According to PBEsol, TlInS2 (R3m) has a single-crystal elastic constant C13 of 33.94 GPa, a single-crystal elastic constant C33 of 92.72 GPa, a single-crystal elastic constant C44 of 23.24 GPa, a VRH Poisson's ratio of 0.300, a longitudinal sound speed in the polycrystalline material of 3.569 km/s and a transverse elastic wave velocity in the polycrystal of 1.909 km/s.

According to vdW-DF-cx, Ba3HfSn2O9 (P-3m1) has an atomic volume of 14.5 Å³/atom.